{"compound": "amorphous SiO2 with 4.1 OH groups/nm²", "system": "N atom (in a molecule with no bond to the surface; bonded to 2 H and C; accepting an H bond from O, donating an H bond to O) of intact adsorbed BuNH2, surface coverage 0.69 nm⁻²", "method": "PBEsol ΔSCF on r2SCAN+rVV10 geometries", "remark": "not checked against measurements; one small patch, and a learned potential made the glass; the surface is metastable, as it has a lower form", "core-level N 1s binding-energy shift (relative to N bonded to 2 H and C in gaseous BuNH2) [eV]": 0.34}
{"compound": "missing In atom with H added, near the boundary of amorphous HfO2 on amorphous In3GaZn2O8", "system": "3.2 angstroms inside the In3GaZn2O8 (amorphous) from interface 1", "method": "DFT (r2SCAN)", "remark": "one site in one model; not checked against measurements", "H dissociation energy to interstitial H 6.3 Å into a-In3GaZn2O8, EF at mid-gap of a-In3GaZn2O8 [eV]": 1.05, "H binding energy relative to interstitial H 6.3 Å into a-In3GaZn2O8, positive if bound, EF at the CBM of a-In3GaZn2O8 [eV]": 1.42}
{"compound": "bare (0001)-oriented Ru", "system": "band of the in-plane vibration of H bonded to three Ru (the higher in wavenumber of 2 such; one mode per cell) at the reacting site after the step H2O → OH* + H* (H2O dissociates at a bond to H), 1.0 nm² supercell", "method": "rev-vdW-DF2", "remark": "not checked against measurements; the product may have lower forms", "IIR per cell (E ⊥ surface) [km/mol]": 0.0}
{"compound": "PSG with a cation fraction P/(P + Si) of 1/9 (model Si32P4O74)", "system": "one CO2 molecule, site of lowest insertion energy in one supercell, nearest atom of the unperturbed glass 2.78 Å from its center, tightest contact C–O 2.82 Å, thermal motion neglected", "method": "r2SCAN+rVV10", "remark": "the glass is a bond-switching model", "highest harmonic eigenfrequency of the guest with the glass immobilised [cm^-1]": 2410, "2nd highest harmonic normal-mode frequency of the gas species with the glass network fixed [cm^-1]": 1350, "3rd highest harmonic frequency from the guest-only partial Hessian [cm^-1]": 640, "harmonic wavenumber ν̃ of the 4th highest guest mode in a rigid glass matrix [cm^-1]": 640, "harmonic wavenumber ν̃ of the 5th highest guest mode in a rigid glass matrix [cm^-1]": 130, "harmonic wavenumber ν̃ of the 6th highest guest mode in a rigid glass matrix [cm^-1]": 110}
{"compound": "aqueous cleavage of the Si-N bond of Si(NH2)2(OH)-NHSiH3 (a cluster model of silicon nitride) by water (helped by NH4⁺)", "system": "plus 3 explicit H2O, etchant conc. 1 M, proceeding associatively", "method": "ωB97M-V/C-PCM//B3LYP-D4", "remark": "this method missed its lab check; the change with temperature is unreliable; ωB97M-V's Si-N barriers are far below those from measured etch rates", "log10 of the per-bond transition state theory rate in s⁻¹ at 80 °C in 1 M etchant": 4.2}
{"compound": "a-InGaZnO (In:Ga:Zn = 3:1:1)", "system": "Ga atom (neighbours O at 1.86, 1.93, 1.96 and 2.04 Å; nearest metal Zn at 2.90 Å; 1.7 Å from the defect) at an O vacancy (charge +1; the missing O was bonded to 3 In and 1 Ga; nearest metals Ga at 1.7 Å, In at 2.2 Å, In at 2.5 Å, In at 2.9 Å and In at 3.4 Å)", "method": "DFT (r2SCAN)", "remark": "not checked against measurements; a learned potential made the glass; this method's Ga and In couplings were 30 to 70% too small in two measured radicals; the isotropic part lacks core polarization; this form is never the stable one in HSE06", "⁶⁹Ga Fermi-contact hyperfine constant [MHz]": 768, "principal ⁶⁹Ga hyperfine coupling constant of smallest magnitude [MHz]": 729, "⁶⁹Ga hyperfine coupling Ayy (intermediate-magnitude principal value) [MHz]": 730, "⁶⁹Ga hyperfine coupling Azz (largest-magnitude principal value) [MHz]": 844}
{"compound": "hydrogenated amorphous carbon (a-C:H, 36 at.% H, C96H54 cell)", "system": "one H2O molecule, at the bottleneck of a single glass model, 17-ring of C atoms, centered 1.56 Å from the nearest atom of the undeformed glass, closest gas–glass pair O–H at 1.92 Å", "method": "PBE0-D3(BJ) on r2SCAN+rVV10 geometries", "remark": "not checked against measurements; the glass is a bond-switching model; for the intact gas, which may also react with the glass", "overall permeation barrier along the optimal minimum-energy path (MEP) through the glass, referenced to the isolated gas species [eV]": 1.12, "diffusion barrier (highest point on the lowest-barrier path through the glass, relative to the lowest-energy site) [eV]": 1.58}
{"compound": "one Ru atom on free-standing pristine monolayer 1H-MoTe2", "method": "rev-vdW-DF2 on r2SCAN+rVV10 geometries", "remark": "the same calculation in r2SCAN+rVV10 missed its lab check", "maximum binding energy over all sites, relative to the free atom (positive = bound) [eV]": 4.81, "ETS − E_free atom for penetration through the sheet [eV]": -2.50}
{"compound": "[Au(H2O)2]+ + Cl- = [AuCl(H2O)] + H2O (aqueous)", "method": "PBE0-D3(BJ)/SMD//B3LYP-D4 with 12 explicit outer waters", "remark": "the same calculation in ωB97M-V/SMD missed its lab check; the method's mean absolute error on like measurements is 2.2 log units", "log10 of the complex formation constant at 25 °C": 7.2}
{"compound": "SiH4 adsorbed on bare Ir(111)", "system": "coverage 0.98 per nm², reacted: split into SiH (on Ir) and 3 × H (on Ir), 3 Si-H bonds opened", "method": "rev-vdW-DF2", "remark": "the same calculation in r2SCAN+rVV10 missed its lab check", "reactive adsorption energy from the gas (negative if exothermic) [eV]": -3.13}
{"compound": "bare W(110)", "system": "H2O adsorbed on a full inhibitor layer of butanethiol (bound by BuSH → C4H9* + S* + ½ H2; 2.7 per nm²), 1.48 nm² cell", "method": "transition-state theory on rev-vdW-DF2//r2SCAN+rVV10", "remark": "r2SCAN+rVV10 missed its lab check on layers' densities and losses; includes a rearrangement of the surface", "Arrhenius activation energy Ea,des for desorption of the intact molecule, T = 250 °C [eV]": 0.30, "log10 of the molecular desorption rate constant in s⁻¹ at 150 °C": 12.2, "log10 of the molecular desorption rate constant in s⁻¹ at 250 °C": 12.9}
{"compound": "layered hexagonal polymorph of AlN (kept unbuckled) with yttrium on 16.7% of all metal sites (those of one basal plane filled before the adjacent plane is started)", "system": "Al40Y8N48 periodic cell, no epitaxial constraint, relaxed lattice", "method": "HSE06 on r2SCAN+rVV10 geometries", "remark": "not checked against measurements", "energy relative to the wurtzite phase [meV per formula unit]": 227.3}
{"compound": "H-terminated Si(100)-(2×1), one H per dimer atom", "system": "etch step (*Si)2(*SiH)SiH + HF(g) → (*Si)2SiHF + *SiH2 (HF breaking the Si-Si dimer bond), surface unit cell of 1.18 nm²", "method": "ωB97M-V//r2SCAN+rVV10 with a CCSD(T) cluster correction", "remark": "r2SCAN+rVV10 missed its lab check on barriers", "activation energy from the adsorbed state [eV]": 1.83, "ETS relative to the separated reactants [eV]": 1.64, "reverse activation barrier, Ea,rev [eV]": 2.86, "overall energy barrier (largest energy rise from any state to any later state) [eV]": 1.83}
{"compound": "gas-phase reaction Ru(C6H6)(tmm) → Ru(C6H6) + tmm", "system": "tmm: trimethylenemethane", "method": "ωB97M-V//PBE0-D3(BJ)", "remark": "not checked against measurements; unsure, as CCSD(T) disagrees; a species has a lower, rearranged form", "ΔrH(298 K) [kJ/mol]": 472.1}
{"compound": "tetragonal Al3Zr", "space_group": "I4/mmm", "system": "substitutional H (H_Al) in the off-centre configuration, Al on 4c sites, Al3Zr prototype (D0_23)", "method": "PBEsol + defect scattering theory", "remark": "not checked against measurements", "direction-averaged residual resistivity per atomic percent in the dilute limit [μΩ cm per at.%]": 12.5}
{"compound": "interstitial O at the 52.2° Σ75 asymmetric GB in bcc Mo with (3 -4 0)/(2 -11 10) planes", "system": "site ranked 42 of 142 by stability with a machine-learned interatomic potential (1 = most stable), 0.67 solute atoms/nm²", "method": "PBEsol + Landauer transport", "remark": "the same calculation in r2SCAN missed its lab check on pure metals' clean boundaries", "RA_doped − RA_clean [fΩ m²]": 0.040, "specific resistance [fΩ m²]": 0.946, "mean electron reflection probability for incidence from the (3 -4 0) grain [%]": 53.8, "mean electron reflection probability for incidence from the (2 -11 10) grain [%]": 53.1, "area-normalized Landauer conductance [×10¹⁵ S/m²]": 0.5656}
{"compound": "monoclinic La4C5Cl2", "space_group": "C2/m", "system": "r2SCAN-relaxed structure, b < c < a", "method": "LAK + Boltzmann transport with a constant mean free path", "remark": "not checked against measurements", "relative resistivity change in a transverse magnetic field (orbital effect, averaged over three axes, B times mean free path of 100 T nm) [%]": 5.9, "relative resistivity change in a transverse magnetic field (orbital effect, averaged over three axes, B times mean free path of 1000 T nm) [%]": 100, "orbital Δρ/ρ (B ∥ I, three-axis average, Bℓ = 100 T nm) [%]": 3.0, "orbital Δρ/ρ (B ∥ I, three-axis average, Bℓ = 1000 T nm) [%]": 39}
{"compound": "gas-phase reaction NbH5 + NH3 → NbH4(NH2) + H2", "method": "ωB97M-V//PBE0-D3(BJ)", "remark": "not checked against measurements", "ΔH_rxn at 298 K [kJ/mol]": -136.6, "reaction free energy at 298 K and 1 bar [kJ/mol]": -126, "reaction free energy at 500 K and 1 bar [kJ/mol]": -121, "reaction free energy at 700 K and 1 bar [kJ/mol]": -116}
{"compound": "amorphous Al2O3 with 7.2 OH/nm²", "system": "reaction C3H7Cl2Si* + H2 → C3H8Cl2Si + H* at a full inhibitor layer of trichloro(propyl)silane (bound by Si(nPr)Cl3 + H* → SiC3H7Cl2* + HCl; 2.7 per nm²), 1.11 nm² surface unit cell, gas-phase pressure of 10 Pa", "method": "transition-state theory on ωB97M-V//r2SCAN+rVV10", "remark": "r2SCAN+rVV10 missed its lab check on layers' densities and losses; a higher saddle may lie on the way; one patch of a glass that a learned potential made; other bonds change too; the loss may only thin the layer; the slab has a lower form", "log10(net TOF / s⁻¹) at 150 °C, without competing reactions": -22.5, "log10(net TOF / s⁻¹) at 250 °C, without competing reactions": -17.7, "log10(net TOF / s⁻¹) at 350 °C, without competing reactions": -14.5, "log10(net TOF / s⁻¹) at 450 °C, without competing reactions": -12.2}
{"compound": "cubic CoSi2", "space_group": "Fm-3m", "system": "randomly distributed P_Si substitutional defects, 4% of Si sites, equivalent to 2.9 per 100 total lattice sites, no thermal vibrations, isotropic average", "method": "r2SCAN + Kubo-Greenwood on PBEsol geometries", "remark": "not checked against measurements; the extrapolation to zero broadening is over 20% unsure", "residual electrical resistivity [μΩ cm]": 2.4, "ratio of residual resistivity ρ0 to defect content [μΩ cm per % of sites]": 0.83}
{"compound": "β-Si3N4", "space_group": "P63/m", "system": "C on Si's site next to a vacancy of N, charge -2, C1 symmetry", "method": "RPBE at r2SCAN's lattice", "remark": "further local modes may be missing", "average distance between the defect C atom and 2 neighboring N atoms [angstrom]": 1.461}
{"compound": "RhCl(PF3)2 adsorbed on Rh(111) precovered with 6.4 Cl per nm²", "system": "1.57 nm² cell", "method": "rev-vdW-DF2", "remark": "this method missed its lab check on clean surfaces; it may split as it lands", "adsorption energy penalty vs. the clean surface (positive = weaker binding) [eV]": 1.41}
{"compound": "wurtzite GaN", "space_group": "P63mc", "system": "silicon-on-nitrogen substitution (Si_N), charge -1, C3v symmetry, local vibrational mode: the highest of 2, 2-fold degenerate, in a phonon gap", "method": "PBEsol at r2SCAN's lattice", "remark": "its lab check passed, but had no case like this", "harmonic wavenumber [cm^-1]": 504}
{"compound": "Zr", "space_group": "P63/mmc", "system": "interstitial H at the I2 stacking fault on (0001)", "method": "DFT (r2SCAN)", "nearest-neighbor distance of H at the most stable fault site [angstrom]": 2.03, "H nearest-neighbour distance far from the fault plane [angstrom]": 2.016, "relaxation volume far from the fault [Å³]": 3.6}